At the r2SCAN+D3(BJ) level, tantalum disulphide (TaS2) [R-3m] (-2.4% biaxial strain in the (0001) plane) shows a strain normal to the (0001) plane of 0.922 %.

According to HSE06, MgTiN2 [R-3m] (+3% biaxial strain in the (0001) plane) has a strain normal to the (0001) plane of -0.987 %.

At the r2SCAN level, GaBP2 [R3m] (+1% biaxial strain in the (0001) plane) shows a strain normal to the (0001) plane of -0.322 %.

At the r2SCAN level, argentous fluoride (AgF) [P63/mmc] (+2.4% biaxial strain in the (0001) plane) shows a strain normal to the (0001) plane of -2.621 %.

At the r2SCAN level, CsNaSeF6 [P312] (+2% biaxial strain in the (0001) plane) shows a strain normal to the (0001) plane of -2.142 %.

According to HSE06, InGa2Al3As6 [P3m1] (+1.5% biaxial strain in the (0001) plane) has a strain normal to the (0001) plane of -0.619 %.

According to r2SCAN, wurtzite beryllium telluride [P63mc] (+1.2% biaxial strain in the (0001) plane) has a strain normal to the (0001) plane of -0.360 %.

According to r2SCAN, NaGeSb [P63mc] (-1% biaxial strain in the (0001) plane) has a strain normal to the (0001) plane of 0.697 %.

According to r2SCAN, Cs2Y2S3Te [P3m1] (-4.5% biaxial strain in the (0001) plane) has a strain normal to the (0001) plane of 2.494 %.

At the r2SCAN level, BeCdZn2S4 [R3m] (-1.5% biaxial strain in the (0001) plane) shows a strain normal to the (0001) plane of 0.895 %.

According to r2SCAN, Lu2AsBi [R-3m] (-1.2% biaxial strain in the (0001) plane) has a strain normal to the (0001) plane of 0.921 %.

At the r2SCAN level, Al2BP3 [P3m1] (-1% biaxial strain in the (0001) plane) shows a strain normal to the (0001) plane of 0.424 %.

According to r2SCAN, Y3As2Bi [P-3m1] (-1.6% biaxial strain in the (0001) plane) has a strain normal to the (0001) plane of 1.304 %.

At the r2SCAN level, PdPt2Bi2 [R-3m] (+2% biaxial strain in the (0001) plane) shows a strain normal to the (0001) plane of -2.188 %.

According to HSE06, Si3GeSn2 [P3m1] (-1.5% biaxial strain in the (0001) plane) has a strain normal to the (0001) plane of 0.630 %.

At the r2SCAN level, ScInN2 [R3m] (-1.5% biaxial strain in the (0001) plane) shows a strain normal to the (0001) plane of 1.134 %.

According to r2SCAN, SnGeSiO6 [P312] (-1.5% biaxial strain in the (0001) plane) has a strain normal to the (0001) plane of 1.209 %.

At the r2SCAN level, Al5As2P3 [R3m] (+0.75% biaxial strain in the (0001) plane) shows a strain normal to the (0001) plane of -0.368 %.

At the r2SCAN level, CdHfN2 [R-3m] (+1.6% biaxial strain in the (0001) plane) shows a strain normal to the (0001) plane of -1.058 %.

According to HSE06, Pb4Cd2Se5Te [P-3m1] (+1.5% biaxial strain in the (0001) plane) has a strain normal to the (0001) plane of -1.460 %.

According to r2SCAN+rVV10, Mo4S3SeTe4 [P3m1] (-1.6% biaxial strain in the (0001) plane) has a strain normal to the (0001) plane of 0.760 %.

According to r2SCAN, Sn7Ge4Si [P3m1] (+0.8% biaxial strain in the (0001) plane) has a strain normal to the (0001) plane of -0.414 %.

According to r2SCAN, HfTi2SiC4 [P3m1] (+0.8% biaxial strain in the (0001) plane) has a strain normal to the (0001) plane of -0.882 %.

According to HSE06, Ga4C3 [R-3m] (-0.8% biaxial strain in the (0001) plane) has a strain normal to the (0001) plane of 0.365 %.